With r2SCAN+rVV10, we obtain for V<sub>Mo</sub><sup>×</sup> (next to 12 Fe and 4 Mo) in ScMo<sub>3</sub>Fe<sub>8</sub> intermetallic [No. 156] (pure-element reservoirs, 36-atom supercell) (remark: doubtful) an E<sub>form</sub> of 3.51 eV.
Calculations on V<sub>Te</sub><sup>×</sup> (site 2 of 3) in Cd<sub>3</sub>MgSeTe<sub>3</sub> [No. 160] (pure-element reservoirs, 32-atom supercell) with DFT-PBEsol yield an E<sub>form</sub> of 2.49 eV.